Calculated properties

Al₂B₂N₃Sb (R3m) / r2SCAN+rVV10 / formation energy -0.62 eV per atom
LiNbRuPb (F-43m) / r2SCAN / formation energy -0.18 eV per atom
NbIrSi (Pnma) / r2SCAN+rVV10+SOC / formation energy -0.93 eV per atom
K2AgF5 (P4/mmm) / r2SCAN / formation energy -2.12 eV per atom
CsSnClBr₂ (Amm2) / MACE-MPA-0 (machine-learned potential) / formation energy -1.45 eV per atom
RhPtAg (P2/m), (1+1) SL / revTPSS / formation energy 0.09 eV per atom
V₂Cr₂GaSnC₂ (P3m1), (1+1) SL / PET-OMat-S (machine-learned potential) / formation energy -0.25 eV per atom
TiMgGa (P63/mmc) / SOGGA / formation energy -0.20 eV per atom
Mg2Ag2AsP (P4mm), 3 + 3 superlattice / HSE06 / formation energy -0.35 eV per atom
Ta₄FeCo (I422) / r2SCAN / formation energy -0.07 eV per atom
Co₄CuAg (P4/mmm), (1+1) SL / AM05 (remark: doubtful: it includes the strain energy of another functional's geometry) / formation energy 0.22 eV per atom
MgAu2Al (P63/mmc) / PET-OMAD-S (machine-learned potential) / formation energy -0.53 eV per atom
inverse Heusler Mn2CoSi (F-43m) / RPA@PBEsol (remark: doubtful: it includes the strain energy of another functional's geometry) / formation energy -0.30 eV per atom
CuCNSe (R3m) / LDA (remark: doubtful: it includes the strain energy of another functional's geometry) / formation energy 0.32 eV per atom
HfZrTiN (Cm), (2+2) SL / PBEsol / formation energy -1.01 eV per atom
Pt₆AgAu (P4/mmm), (3+3) SL / TM (remark: doubtful: it includes the strain energy of another functional's geometry) / formation energy 0.04 eV per atom
β-V2N (P-31m) / LDA / formation energy -1.29 eV per atom [expt.: formation enthalpy -264.5 kJ/mol (298 K)]
Fe₂RuRhPt₂ (P4mm), (1+1) SL / PBEsol (remark: not the ground state) / formation energy -0.05 eV per atom
Ti3TlN (Pm-3m) / PBEsol / formation energy -0.91 eV per atom
IrSnS (P2₁/c) / LDA (remark: doubtful: it includes the strain energy of another functional's geometry) / formation energy -0.58 eV per atom
Cu₅Au₅Sn₂ (P2), (1+1) SL / LAK (remark: doubtful: it includes the strain energy of another functional's geometry) / formation energy 0.06 eV per atom
Rh2PtAl4 (R-3m) / PET-OMat-S (machine-learned potential) / formation energy -0.93 eV per atom
CuAgSc₂S₄ (I-4), (1+1) SL / rVV10 / formation energy -1.26 eV per atom
GeAs (I4mm) / r2SCAN / formation energy 0.08 eV per atom
MoWB (P4/nbm), (2+2) SL / PBEsol / formation energy -0.34 eV per atom
NaCaSb (F-43m) / r2SCAN+D3(BJ) / formation energy -0.95 eV per atom
Ag2SiSTe2 (Cmc21) / PBEsol / formation energy -0.11 eV per atom
KRbInCuCl6 (R-3m), 2 + 2 superlattice / PBEsol / formation energy -1.38 eV per atom
Cd₂OTe (I-42d) / r2SCAN / formation energy -0.79 eV per atom
HfTiW4N2 (P4mm), 1 + 1 superlattice / HSE06 / formation energy -0.77 eV per atom
delafossite copper gallium oxide (R-3m) / r2SCAN / formation energy -1.51 eV per atom
ordered Ba₀.₅Sr₀.₅Sb₂ (Pm), (1+1) SL / PET-OMat-S (machine-learned potential) / formation energy -0.69 eV per atom